When the reaction Mo((CH3)3CN)2Cl2* → Mo((CH3)3CN)2Cl* + Cl* on Mo(110) precovered with 11.4 O per nm² (1.75 nm² cell) is calculated with harmonic transition-state theory on rev-vdW-DF2 (remark: this method missed its lab check on clean surfaces' barriers; the layer has a lower arrangement that the search missed; the barrier may be too high, as the path starts above the reactants' lowest state; the layer rearranges into a higher form than its reference, and a lower one may exist; may be too fast, as any rise to the separated fragments isn't counted), the log10 of the reactive sticking coefficient at 300 °C, neglecting site blocking by the layer is -0.1.